AgCuIn2S4 (space group P21)
functional: r2SCAN meta-GGA
cell volume per atom: 22.8 Å³ per atom